Calculated properties

When a neutral V vacancy in Hf2NbVN4 (Cm) (32-atom cell, from the pure elements) is calculated with PET-OMAD-S (machine-learned potential), the E_f is 0.8 eV.

When the (0 0 1) face of perovskite YRuO3 (10.2 Å film) is calculated with DFT-PBEsol, the near-Fermi-level density of states (DOS, window half-width ≈ 0.2 eV) is 0.496 states/eV per atom, the spin polarisation in the vicinity of the Fermi level is -28.68 % and the maximum atom-resolved spin moment is 0.652 μ_B.

When Cd substituting for Mg in Sr2MgAg (Fm-3m) (1 in 8) is calculated with PET-OMat-S (machine-learned potential), the substitutional energy is -0.6 eV.

We ran N12-SX on the (1 0 0) face of Tl2TiO3 (Pnma, orthorhombic) (6.3 Å film) and found that its ionization energy is 5.6 eV.

When V_Sr^0 in SrYGa (P4/nmm, tetragonal) (24-atom cell, from the pure elements) is calculated with DFT-HSE06 (remark: doubtful: it includes the strain energy of another functional's geometry), the E_f is 2.5 eV.

We ran DFT-r2SCAN on neutral vanadium on the Nb site in Nb2VW (P4/mmm, tetragonal) (32-atom cell, from the pure elements) (remark: not the ground state; doubtful) and found that its E_f is 0.2 eV.

We ran PET-MAD-S 1.6 (machine-learned potential) on Ru_Os in OsSbTe (P21/c, monoclinic) (1 in 16) and found that its substitutional energy is -0.7 eV.

When NbTi2SnS8 (C2, monoclinic) is calculated with rev-vdW-DF2, the calculated band gap is 0.0 eV.

We ran DFT (LDA) on Sb substituting for Pt in L12 Pt3In (Pm-3m) (1 in 24) (remark: doubtful: it includes the strain energy of another functional's geometry) and found that its substitutional energy is -0.1 eV.

We ran DFT-PBEsol on a thin (101)-oriented layer of ZrRh5Al4 (about 9 Å thick (on the ordered crystal's own axes), with In for the outermost Al) and found that its calculated band gap is 0.0 eV.

When In2AsPS4Se4 (C2) is calculated with DFT-r2SCAN, the reciprocal of the direction-averaged inverse hole effective mass is 0.804 m₀ and the mixing enthalpy with respect to C2 InPS2Se2 and C2 InAsS2Se2 is 0.758 meV atom⁻¹.

We ran GAM on CaIn2S4 (I422, tetragonal) and found that its electron effective mass is 0.30 m₀.

We ran DFT-PBEsol on the (11-20) face of AuIn2Sn2Sb (R-3m, rhombohedral) (5.4 Å film) and found that its specific surface energy is 0.4 J m-2.

We ran DFT-HSE06 on the (1 0 0) face of RbAgO2 (C2/c, monoclinic) (6.5 Å film) and found that its mean nearest-neighbor separation is 2.212 Å, its slab thickness between the outermost nuclei is 4.676 Å and its shortest interatomic distance is 1.981 Å.

When a neutral F vacancy in NaNiSO4F (C2/c) (32-atom cell, from the pure elements) is calculated with DFT-PBEsol (remark: not the ground state), the E_f is 4.0 eV.

We ran DFT-PBEsol on the (0 0 1) face of HfCrSi (Pnma, orthorhombic) (11.7 Å film) and found that its near-Fermi-level density of states (DOS, window half-width ≈ 0.2 eV) is 0.701 states/eV per atom.